Zr–O bond cleavage in Zr(OH)F2-OZr(OH)3 (a cluster model of ZrO2) by F⁻ in aqueous solution, 3 additional explicit waters, etchant concentration 1 mol/L, via initial coordination of the entering group to the metal; LC-ωPBE-D3(BJ)/SMD//B3LYP-D4 (remark: this method missed its lab check; includes the metal's uptake of water; the metal may hold too few waters; forms with a further bridge, which can be much lower, were left out); Gibbs energy of the reactant complex relative to the separated reactants (25 °C) -59.0 kJ/mol; Gibbs energy of the first transition state relative to the separated reactants (Zr-F forms and H transfer, 25 °C) -42.4 kJ/mol; Gibbs energy of the first intermediate relative to the separated reactants (with the bond whole and a new group other than water on the metal, 25 °C) -109.1 kJ/mol; Gibbs energy of the second transition state relative to the separated reactants (H transfer, 25 °C) -70.1 kJ/mol; Gibbs energy of the second intermediate relative to the separated reactants (with the bond whole and a new group other than water on the metal, 25 °C) -128.3 kJ/mol; Gibbs energy of the third transition state relative to the separated reactants (Zr-O breaks, 25 °C) -61.8 kJ/mol
monoclinic zirconia (P2_1/c, monoclinic), scandium–scandium defect pair (Sc_{Zr}–Sc_{Zr}), charge -1, spin 1/2, about C1 symmetry, nucleus: Sc with 7 O at 2.06 to 2.35 Å, part of the defect, 2.19 Å from the atom with the most spin; hybrid DFT (HSE06) (remark: transition-metal guests' couplings missed their lab check; this charge is never the stable one); isotropic ⁴⁵Sc hyperfine coupling a -13.2 MHz; axial ⁴⁵Sc hyperfine coupling b (A∥ = a + 2b) -0.23 MHz
Ga-Zn-O in the amorphous phase (Ga:Zn at. ratio 1:2), Zn atom (bonded to 4 O; 2.39 Å from the defect) (the lower in coupling of 2 such) at interstitial H (charge -1; as a hydroxyl; nearest metals Zn at 2.4 Å, Zn at 2.4 Å, Zn at 2.4 Å, Zn at 2.7 Å and Ga at 2.9 Å); DFT (r2SCAN) (remark: such values missed their lab check; a learned potential made the glass; it may ionize in a larger cell; metals trap two of the electrons, and in HSE06 such forms are almost never as stable as charge +1; includes a lasting rearrangement of the glass; the sign means little, as η is near 1); quadrupole coupling C_Q of ⁶⁷Zn -26.0 MHz; field-gradient asymmetry η 0.91
polar orthorhombic hafnium oxide (Pca2_1, orthorhombic), lanthanum–carbon defect pair (La_{Hf}–C_{O}), charge 0, spin 1/2, on the O site with 4 Hf at a mean 2.18 Å, about C1 symmetry, nucleus: Hf with 6 O at 1.99 to 2.30 Å and 1 C at 2.17 Å, 2.17 Å from the atom with the most spin; hybrid DFT (HSE06) (remark: the electron may be partly the host's own; the isotropic part lacks core polarization); isotropic ¹⁷⁷Hf hyperfine coupling a 5.70 MHz; axial ¹⁷⁷Hf hyperfine coupling b (A∥ = a + 2b) 2.43 MHz
Ru(0001), with a full layer of H in fcc hollows, Si atom (bonded to 2 H and 2 N, and to 2 Ru of the surface) of intact adsorbed SiH2(NHtBu)2, coverage 0.63 per nm²; PBEsol ΔSCF on r²SCAN+rVV10 geometries (remark: not checked against measurements; at best metastable, as a reacted form is lower); core-level Si 2p3/2 binding-energy shift (relative to Si bonded to 2 H and 2 N in gaseous SiH2(NHtBu)2, after adding the adsorbate-free surface's work function) -0.50 eV
beta-gallium oxide (C2/m, monoclinic), nitrogen–lithium defect pair (N_{O}–Li_{Ga}), charge +3, at a 4-fold site of Ga and a 3-fold site of O, C1 symmetry, local vibrational mode: the highest of 3, mainly a stretch of O-N; RPBE at r²SCAN's lattice (remark: its lab check passed, but had no case like this); harmonic wavenumber 1381 cm-1
reaction Hf(CH3)2Cp2(g) + SiHCl3(g) + 8 H2(g) → HfSi(s) + 9/2 C2H4(g) + 3 CH4(g) + 3 HCl(g); r²SCAN+rVV10//rev-vdW-DF2 (remark: this method missed its lab check, putting depositions too far uphill); electronic reaction energy 0.16 eV; reaction free energy with each gas at 1 bar (200 °C) 0.00 eV; reaction free energy with each gas at 1 bar (300 °C) -0.24 eV; reaction free energy with each gas at 1 bar (400 °C) -0.44 eV
amorphous GeSe network, reaction Ge-Se + HCl → Ge-Cl + H-Se of one molecule with one Ge-Se bond, at one 2.43 Å bond picked as typical, with the attacked Ge bonded to 2 Se and 1 Ge, and the leaving Se to 2 Ge at an angle of 104° to the bond, with the molecule beside it, before it reacts; r²SCAN+rVV10 (remark: a learned potential made the glass); distance from the attacked Ge to the leaving Se 2.43 Å; distance from the attacked Ge to the molecule's Cl 5.03 Å; distance from the molecule's Cl to the transferred H 1.34 Å; distance from the leaving Se to the transferred H 4.91 Å
NiSi (nickel monosilicide) (Pnma, orthorhombic), iodine at an interstitial site (I_{i}), metastable kick-out configuration, I on an Si site, neighbours 5 Ni and 4 Si, displaced Si forms an Si-on-Ni antisite, Ni relaxed off-lattice, 0.26 Å from nearest ideal Si site; RPBE on rescaled r²SCAN geometries (remark: not checked against measurements; the lowest interstitial has a host atom off its site, which may take a high barrier to reach; the small cell strains the interstitial, raising its energy); relative energy (above r2SCAN's most stable site, which has I next to 5 Ni and 3 Si, one Si atom moved from its own site to a site of Ni, host Ni displaced off the lattice sites; without zero-point energy) 0.05 eV
the aqueous cleavage of the Si-O bond of Si(OH)3-OTi(OH)3 (a cluster model of a silicate of Ti) by HF, 3 further explicit waters, etchant at 1 mol/L, associative path; PBE0-D3(BJ)/SMD//B3LYP-D4 (remark: this method missed its lab check; includes the metal's uptake of water; the metal may hold too few waters; forms with a further bridge, which can be much lower, were left out); Gibbs energy of the reactant complex relative to the separated reactants (25 °C) 0.7 kJ/mol; Gibbs energy of the first transition state relative to the separated reactants (Si-F forms, 25 °C) 42.8 kJ/mol; Gibbs energy of the intermediate relative to the separated reactants (adduct, 25 °C) 16.5 kJ/mol; Gibbs energy of the second transition state relative to the separated reactants (Si-O breaks, 25 °C) 44.7 kJ/mol
the reaction CCCCC* → CCC* + C2* on Al/Cu-terminated θ-CuAl2(101); optB88-vdW//rev-vdW-DF2 (remark: not checked against measurements; the surface itself rearranges); reaction energy (each species adsorbed separately) 0.20 eV
amorphous Ga-Zn oxide (Ga:Zn = 5:1), Ga atom (with a share of the trapped electrons; neighbours O at 1.86, 1.88 and 1.98 Å; nearest metal Ga at 2.38 Å; 1.7 Å from the defect) at an O vacancy with one H 3.9 Å away (charge -1; as H on metal; the missing O was bonded to 2 Ga and 2 Zn; the metals nearest to the vacant site are Ga at 1.4 Å, Ga at 1.7 Å, Ga at 2.1 Å, Ga at 3.0 Å and Ga at 3.6 Å); DFT (r2SCAN) (remark: a learned potential made the glass; metals trap two of the electrons); gain of s electrons in the atom's sphere (relative to the same atom without the defect) 0.14